Ag₂RhIn in P4/mmm
functional: r2SCAN meta-GGA
electrons per atom (filled shells, Ag 4d): 9.8
band centre from the Fermi level (filled shells, Ag 4d): -5.04 eV
electrons per atom (filled shells, Rh 4d): 8.6
band centre from the Fermi level (filled shells, Rh 4d): -1.84 eV
electrons per atom (filled shells, In 5s): 1.3
band centre from the Fermi level (filled shells, In 5s): -6.22 eV

Ba₂Pt₄Zn₃Ge in P4̄m2
functional: r2SCAN meta-GGA
electrons per atom (filled shells, Ge 4s): 1.7
band centre from the Fermi level (filled shells, Ge 4s): -8.64 eV
electrons per atom (filled shells, Ge 4p): 3.1
band centre from the Fermi level (filled shells, Ge 4p): -3.47 eV